1. Ba4 Br1 I4 P1 in C2/m, no. 12: revPBE0 computed smallest direct gap 3.197 eV
2. KAsF6 in R-3: AM05 (remark: doubtful: the cell may not be fully relaxed) computed smallest direct gap 5.529 eV
3. 2H delafossite YCuO2, uniaxial [0001] strain of +1.6%: r2SCAN computed smallest direct gap 3.037 eV
4. Mo1 O4 Sr1 in R-3m, no. 166: N12 computed smallest direct gap 1.592 eV
5. ordered Mg0.5Zn0.5Te in P3m1, no. 156: r2SCAN computed smallest direct gap 1.824 eV
6. Cl1 In1 S2 Sr1 in C2/m, no. 12: evGW0@r2SCAN computed smallest direct gap 3.618 eV
7. Cd1 S3 Sn1 in R-3, no. 148: HLE17 computed smallest direct gap 1.055 eV
8. LuTaS4 in P2/c: PBEsol computed smallest direct gap 0.999 eV
9. Cd1 K1 Li1 Se2 in I-4m2, no. 119: MVS computed smallest direct gap 2.717 eV
10. Al2 B1 In1 N4 in P-42m, no. 111, uniaxial [001] strain of +1.2%: DD-PBE0 computed smallest direct gap 3.421 eV
11. CsGeH3 in R3m: QSGW computed smallest direct gap 3.546 eV
12. Cd2STe in P3m1: r2SCAN0 computed smallest direct gap 1.763 eV